compound & space group & expt. & functional & formation energy [eV per atom] \\
\hline
Y5CuS4 & C2/m, No. 12 & - & HSE06 & -1.78 \\
MgCd2O3 & Cmc21 & - & HSE06 & -1.58 \\
zircon-type ScPO4 & I41/amd & - & r2SCAN & -3.16 \\
Hf2In4C5 & R-3m, No. 166 & - & r2SCAN & 0.32 \\
Rb2HgAsI6 & Fm-3m, No. 225 & - & r2SCAN+rVV10 & -0.79 \\
Sc2TiPt3 & Immm, No. 71 & - & r2SCAN & -1.23 \\
CaNiGe2O6 & C2/c, No. 15 & - & r2SCAN+U & -2.16 \\
La3Mg2TaO9 & P21/c, No. 14 & - & HSE06 & -3.29 \\
hcp zinc & P63/mmc, No. 194 & - & vdW-DF-cx & 0.00 \\
ordered BiTe0.5Se2.5 & Cmcm, No. 63 & - & r2SCAN+D4 & -0.15 \\
Sr2OsTaO6 & C2/m & - & r2SCAN & -2.65 \\
CsSc(SO4)2 & P-3m1, No. 164 & CsSc(SO4)2 (trigonal, anhydrous alum type, P321): formation enthalpy = -619.4 kcal/mol, or -2.238 eV/atom (298 K, solution calorimetry) & r2SCAN+rVV10 & -2.25 \\